Computed values

Compound; Space group; Theory; Result
NaBaVF6; P312; r2SCAN+U; "electron density of states mass 15 m_e; effective density of conduction states at 300 K 1.5e+21 per cm³; distance to the next conduction band of its spin 2.12 eV; distance to the conduction bottom of the other spin 1.24 eV; hole density of states mass 27 m_e; effective density of valence states at 300 K 3.5e+21 per cm³"
CsCrNpS4; P-1; r2SCAN+rVV10; "electron density of states mass 1.3 m_e; effective density of conduction states at 300 K 3.7e+19 per cm³; distance to the next conduction band of its spin 0.17 eV; distance to the conduction bottom of the other spin 0.95 eV; hole mass 3.2 m_e; hole density of states mass 3.9 m_e"
ordered Cs2.5Na0.5As; P63/mmc; r2SCAN+rVV10; "electron density of states mass 0.24 m_e; effective density of conduction states at 300 K 3e+18 per cm³; distance to the next conduction band 0.49 eV; hole mass 3.0 m_e; hole density of states mass 5.3 m_e; effective density of valence states at 300 K 3.1e+20 per cm³"
LiMnFeF6; P321; r2SCAN+U; "electron density of states mass 33 m_e; effective density of conduction states at 300 K 4.8e+21 per cm³; distance to the next conduction band of its spin 0.00 eV; distance to the conduction bottom of the other spin 3.16 eV; hole mass 10 m_e; hole density of states mass 6.4 m_e"
C5H10N2O; Cc; r2SCAN+rVV10; "electron density of states mass 4.4 m_e; effective density of conduction states at 300 K 2.3e+20 per cm³; distance to the next conduction band 0.00 eV; hole mass 4.3 m_e; hole density of states mass 9.4 m_e; effective density of valence states at 300 K 7.2e+20 per cm³"
K2CePuS4; P2/m; r2SCAN+rVV10; "electron density of states mass 5.8 m_e; effective density of conduction states at 300 K 3.5e+20 per cm³; distance to the next conduction band of its spin 0.16 eV; distance to the conduction bottom of the other spin 0.12 eV; hole density of states mass 15 m_e; effective density of valence states at 300 K 1.4e+21 per cm³"
BaSr(SeO3)2; R-3; r2SCAN meta-GGA; "electron density of states mass 7.8 m_e; effective density of conduction states at 300 K 5.5e+20 per cm³; distance to the next conduction band 0.37 eV; hole mass 2.5 m_e; hole density of states mass 3.3 m_e; effective density of valence states at 300 K 1.5e+20 per cm³"
MgMnV2O6; Cm; r2SCAN+U; "electron density of states mass 8.7 m_e; effective density of conduction states at 300 K 6.4e+20 per cm³; distance to the next conduction band of its spin 0.07 eV; hole mass 5.5 m_e; hole density of states mass 12 m_e; effective density of valence states at 300 K 9.8e+20 per cm³"